DFT results

According to SevenNet-l3i5 (machine-learned potential), a neutral Na vacancy (next to 3 Cl and 3 I) in Na3ClI2 (P-3m1) (24-atom cell, from the pure elements) has an E_f of 2.54 eV.